DFT results

The reaction Zr(CH3CN)2* + 4 F* → ZrF4(CH3CN)2(g) at the added Zr atom (originally bonded to 6 F) on (100) surface of β-ZrF4 with one ZrF4 unit added (in-plane supercell area: 1.54 nm2) was studied in HSE06-D3(BJ)//r2SCAN+rVV10 (remark: not checked against measurements), where its etch product desorption energy equals 3.06 eV. The reaction Hf(acac)4* → Hf vacancy + Hf(acac)4(g) at a top Hf atom (originally bonded to 6 F) on HfF4 surface with (-111) orientation (in-plane supercell area: 1.78 nm2) was studied in r2SCAN+rVV10 (remark: not checked against measurements; a state may be metastable; crowded by its periodic images), where its etch product desorption energy equals 3.48 eV. The reaction Sc(OiPr)2* + F* → Sc vacancy + ScF(OiPr)2(g) at a top Sc atom (originally bonded to 5 F) on ScF3(100) (5-fold-coordinated site) (in-plane supercell area: 1.62 nm2) was studied in RPBE//r2SCAN+rVV10 (remark: not checked against measurements; a state may be metastable; includes a rearrangement of the surface; the vacancy's form may be peculiar to r2SCAN+rVV10), where its etch product desorption energy equals 3.57 eV. Within RPBE//r2SCAN+rVV10, the reaction Cu(CH3)* → Cu vacancy + Cu(CH3)(g) at a top Cu atom (originally bonded to 3 Cl) on CuCl(110) (1.60 nm² cell) (remark: not checked against measurements; the whole slab distorted, so it may not be the real surface) is found to have an etch product desorption energy of 1.09 eV. Within RPBE//r2SCAN+rVV10, the reaction Al(PEt3)2* + 3 F* → Al vacancy + AlF3(PEt3)2(g) at a top Al atom (originally bonded to 3 O and 3 F) on fluorinated α-Al2O3(0001) with 15.3 F/nm² (in-plane supercell area: 1.37 nm2) (remark: not checked against measurements; a state may be metastable) is found to have an etch product desorption energy of -0.60 eV. The reaction Mn(NH2)2* → Mn vacancy + Mn(NH2)2(g) at a top Mn atom (originally bonded to 5 Cl) on MnCl2 surface with (10-14) orientation (in-plane supercell area: 1.58 nm2) was studied in r2SCAN+rVV10 (remark: not checked against measurements), where its etch product desorption energy equals 3.51 eV. The reaction Al(acac)2* + F* → Al vacancy + AlF(acac)2(g) at a top Al atom (originally bonded to 6 F) on 6-coordinate surface site on α-AlF3(01-12) (in-plane supercell area: 1.92 nm2) was studied in ωB97M-V//r2SCAN+rVV10 (remark: not checked against measurements; a state may be metastable), where its etch product desorption energy equals 5.93 eV.